compound  space group  functional  remark  result
tetragonal LiTl3O4  I-42m  r2SCAN  -  ΔE_f -0.91 eV/atom
monoclinic Tl2Bi2NpS6  C2/m  r2SCAN+rVV10  -  size of the spin moment per neptunium atom with spin-orbit interaction included 2.79 μ_B; net spin moment with SOC 2.88 μB per formula unit
orthorhombic BaB2S4  Cccm  r2SCAN  -  number of 5p electrons per barium atom in filled states 6.0; mean energy of the filled barium 5p states measured from the valence band edge -12.14 eV; number of 2p electrons per boron atom in filled states 2.3; number of 3p electrons per sulfur atom in filled states 4.6; mean energy of the filled sulfur 3p states measured from the valence band edge -2.49 eV
triclinic C7H8CuIN2O2  P-1  r2SCAN+rVV10  -  second-order elastic constant C45 -1.9 GPa; second-order elastic constant C46 4.1 GPa; second-order elastic constant C56 -1.3 GPa
monoclinic Ca3LaRh2  C2/m  r2SCAN  -  intraband plasma frequency 2.02 eV; v_F,rms 2.77 ×10⁵ m/s; ρ·λ 36.4 ×10⁻¹⁶ Ω m²; plasma frequency along the direction where it is lowest 1.68 eV; max. plasma freq. 2.23 eV; resistivity × MFP along the best axis 30.9 ×10⁻¹⁶ Ω m²
monoclinic YCoW2O8  P2  r2SCAN+U  -  effective mass of electrons 7.10 mₑ
hexagonal La3IrGa3Ge2  P-62m  r2SCAN  -  imaginary dielectric function ε_2 (interband only) at 0.5 eV 6.9; imaginary dielectric function ε_2 (interband only) at 0.75 eV 13; imaginary dielectric function ε_2 (interband only) at 1 eV 16; imaginary dielectric function ε_2 (interband only) at 1.25 eV 25; imaginary dielectric function ε_2 (interband only) at 1.5 eV 27; imaginary dielectric function ε_2 (interband only) at 2 eV 23
triclinic MgRu2O8  P1  r2SCAN+rVV10  -  bulk modulus B 15 GPa
Li2Ni2PdO6  C2/m  r2SCAN+U  -  electron DOS effective mass 3.6 mₑ; CB effective density of states at 300 K 1.7e+20 cm⁻³; energy distance to the next-lowest conduction band with the same spin orientation 0.35 eV; m_h 3.6 mₑ; hole DOS mass m_dh 6.5 mₑ; N_v at 300 K 4.2e+20 cm⁻³
orthorhombic Sr3Pd4Zn4  Immm  r2SCAN  metallic, and in good metals electrons carry most of the heat  B/G 2.96; longitudinal wave speed c_L 3.78 km s⁻¹; shear sound velocity 1.83 km s⁻¹; Debye-averaged speed of sound 2.05 km s⁻¹; Θ_D 218 K; amorphous limit of the lattice thermal conductivity 0.52 W/m-K
D022 zirconium trialuminide  I4/mmm  r2SCAN  -  450 nm reflectance 53 %; 550 nm reflectance 51 %; 633 nm reflectance 46 %; 650 nm reflectance 46 %
hexagonal MgRu6As4  P-6m2  r2SCAN  -  450 nm reflectance 44 %; 550 nm reflectance 50 %; 633 nm reflectance 54 %; 650 nm reflectance 54 %